Calculated properties

With r²SCAN, we obtain for BiSe6Ta3 (P63/mcm) (temperature: 300) a lattice thermal conductivity along c at 300 K by the Boltzmann equation in r2SCAN of 1.56 W/(m K).

Calculations on CuMg (Pm-3m) with r²SCAN yield a density of 4.81 g/cm³, an energy above competing phases of 50 meV/atom, a cohesive energy of 2.86 eV/atom and a states at Fermi level of 0.28 per eV per atom.

With HSE, we obtain for LiN16Si8TaW3 (R3m) a calculated band gap of 2.4 eV.

With HSE, we obtain for O5Tl5V (P21) a calculated least direct gap of 2.42 eV.

With r²SCAN+rVV10, we obtain for a (116)-oriented surface of Cu3GeS4 (I-42m) a surface energy of 0.8 J/m².

With r²SCAN, we obtain for Cu2H3Ti (P4/nmm) a density of 6.15 g/cm³, an energy above competing phases of 90 meV/atom, a cohesive energy of 3.43 eV/atom and a states at Fermi level of 0.17 per eV per atom.

Calculations on LaMg2N4Ta (P3121) with r²SCAN yield a bulk modulus of 108 GPa.

With r²SCAN+rVV10, we obtain for Ga2KTe3Tl (P2/m) a shear modulus of 14 GPa and a Young's modulus of 35 GPa.

Calculations on LaAcBe2O5 (Cc) with r²SCAN, of the electrons alone, at long wavelengths yield a birefringence of 0.058 and a refractive index of 2.030.

Calculations on pyrochlore Ge2O7Sm2 with r²SCAN (remark: 4f moments left out) yield a net magnetic moment of 0.0 μB per atom.

Calculations on the (100) surface of FeGa (P4/mmm) with r²SCAN yield a surface energy of 1.4 J/m².

Calculations on B2O7Si2 (Cm) with HSE yield a calculated band gap of 7.4 eV.

With r²SCAN, we obtain for Dy6ZnTiO12 (Cm) a bulk modulus of 148 GPa.

With Boltzmann equation in PET-MAD, on a structure that the potential relaxed and DFT didn't, we obtain for ZnHfN2 (P-4m2) (temperature: 300) a mean lattice thermal conductivity at 300 K by the Boltzmann equation in a learned potential of 42.14 W/(m K), a lattice thermal conductivity in its best direction at 300 K by the Boltzmann equation in a learned potential of 48.67 W/(m K), a lattice thermal conductivity in its worst direction at 300 K by the Boltzmann equation in a learned potential of 29.09 W/(m K), a ratio of the best direction's lattice thermal conductivity to the worst's at 300 K by the Boltzmann equation in a learned potential of 1.67, a mean lattice thermal conductivity with one isotope of each element at 300 K by the Boltzmann equation in a learned potential of 45.37 W/(m K) and a mean width of the phonons, as a share of their frequency, at 300 K by the Boltzmann equation in a learned potential of 0.56 %.

With r²SCAN+rVV10, we obtain for CsGa3Se5 (P21/c) a formation energy of -0.9 eV per atom.

Calculations on a (10-10)-oriented surface of Mg6SbSn2 (P-3m1) with r²SCAN yield a work function of 3.4 eV.